First-principles data

EuGaRh [P4/nmm, #129] by HSE06 hybrid DFT (remark: without LO-TO splitting) => highest phonon wavenumber at q = 0 (without LO–TO splitting) 229 cm⁻¹